Computed values

Task: estimate the r2SCAN result for the (V_{N} + Be_{Al}) complex in wurtzite aluminum nitride (space group P63mc) (charge +2, Cs symmetry, atom: the defect's Be, with 3 N as neighbours).
Answer: ω_E (stiffest axis, all other atoms clamped) 690 1/cm, single-atom vibrational frequency along the axis of intermediate stiffness with all other atoms frozen 671 1/cm, lowest principal Einstein frequency of the atom with the rest of the lattice held fixed 556 1/cm and Einstein wavenumber ν̃_E in the stiffest direction with the remaining atoms held fixed (supercell of 72 sites, one k-point) 690 1/cm